First-principles data

Within r2SCAN meta-GGA, Zr₂Ni₁₄Si₃ (R3̄m) is found to have a calculated band gap of 0.00 eV.

Within r2SCAN meta-GGA, VIr₅ (Cmmm) is found to have an average QTAIM charge of V of 1.41 e and an average QTAIM charge of Ir of -0.28 e.

Ca₁₀V₆O₂₅ (P6̄) was studied in r2SCAN meta-GGA, where its average QTAIM charge of Ca equals 1.63 e, its average QTAIM charge of V equals 2.23 e and its average QTAIM charge of O equals -1.19 e.

Within r2SCAN meta-GGA, Ta4Zn5 (I4/mmm) is found to have a distance between nearest zinc atoms of 2.68 Å and a minimum tantalum–zinc bond distance d_min of 2.74 Å.

Y3ScP4 (Cmmm) was studied in r2SCAN meta-GGA, where its interband contribution to ε_2 at 0.5 eV equals 0.86, its interband contribution to ε_2 at 0.75 eV equals 0.61, its interband contribution to ε_2 at 1 eV equals 7.0, its interband contribution to ε_2 at 1.25 eV equals 11, its interband contribution to ε_2 at 1.5 eV equals 13 and its interband contribution to ε_2 at 2 eV equals 11.

FrUSbO₆ (Imma) was studied in HSE06 hybrid DFT, where its calculated minimum direct band gap equals 3.30 eV, its calculated band gap including spin-orbit coupling equals 3.21 eV and its calculated SOC-corrected minimum direct gap equals 3.21 eV.

Within r2SCAN meta-GGA, Nb₄SnB₂P (P6̄m2) is found to have a R(450 nm) of 48 %, a R(550 nm) of 50 %, a R(633 nm) of 54 % and a R(650 nm) of 53 %.

Within r2SCAN meta-GGA, Zr4Pd2N (Fd-3m) is found to have a R(450 nm) of 42 %, a R(550 nm) of 43 %, a R(633 nm) of 52 % and a R(650 nm) of 53 %.

Sc₂In₃ (P4/m) was studied in r2SCAN meta-GGA (remark: metallic, and in good metals electrons carry most of the heat), where its Pugh's ratio B/G equals 1.65, its longitudinal elastic wave velocity (v_l) equals 4.41 km/s, its transverse sound velocity equals 2.56 km/s, its average sound velocity equals 2.84 km/s, its characteristic Debye temperature Θ equals 299 K and its lower limit of lattice thermal conductivity equals 0.66 W/(m K).

FeNi₃Ge (C2/c) was studied in r2SCAN meta-GGA, where its minimum nickel–germanium bond distance d_min equals 2.42 Å and its minimum iron–nickel bond distance d_min equals 2.43 Å.

Fr₃Bi₂Cl₉ (P3̄m1) was studied in r2SCAN+rVV10 shifted to the HSE06 gap, where its long-wavelength index of refraction equals 1.92, its high-frequency dielectric constant equals 3.71, its refractive index at a wavelength of 589 nm equals 1.99, its Δn (long-wavelength limit) equals 0.001, its Δn at 589 nm equals 0.002 and its Abbe number V_d equals 18.

copper(II) hexafluorotitanate (P1̄) was studied in r2SCAN+U, where its mean Bader atomic volume of copper equals 8.7 Å3, its mean Bader atomic volume of titanium equals 6.5 Å3 and its mean Bader atomic volume of fluorine equals 14.3 Å3.

Within r2SCAN meta-GGA, Ir₃Ga (I4/mmm) is found to have an Ir 5d partial density of states at the Fermi level per eV per Ir atom of 0.50, a Ga 4s partial density of states at the Fermi level per eV per Ga atom of 0.040 and a Ga 4p partial density of states at the Fermi level per eV per Ga atom of 0.11.

Within r2SCAN meta-GGA, La₃RuTl (P6₃/m) is found to have an enthalpy of formation of -0.46 eV atom⁻¹.

NaFeAs₂O₇ (C2) was studied in r2SCAN+U, where its enthalpy of formation equals -1.65 eV atom⁻¹.

Within r2SCAN meta-GGA, Ca₂RhGa₆ (C2/m) is found to have an elastic stiffness C44 of 58.7 GPa, an elastic stiffness C55 of 45.7 GPa, an elastic stiffness C66 of 44.0 GPa, an elastic stiffness C15 of -1.5 GPa, an elastic stiffness C25 of 7.4 GPa and an elastic stiffness C35 of 5.8 GPa.